Simulation summary

Compound & Space group & Case & Method & Remark & Result \\
\hline
BiSbSe$_2$Te & - & freestanding sheet, strained +2% along both in-plane axes & MACE-MPA-0 (machine-learned potential) & without LO-TO splitting & highest phonon wavenumber at q = 0 (without LO–TO splitting) 189 cm^-1 \\
Co$_3$Mo$_2$Pt$_3$ & Pmmm & - & DFT-PBEsol & - & formation energy from the elements -0.08 eV/atom \\
BrMn$_2$Sb & P3m1 & - & PET-OMat-S (machine-learned potential) & doubtful: it includes the strain energy of another functional's geometry & formation energy from the elements 0.12 eV/atom \\
ordered W$_{0.8}$Mo$_{0.2}$ & R-3m & - & DFT-PBEsol & - & atomic volume 15.7 A^3/atom \\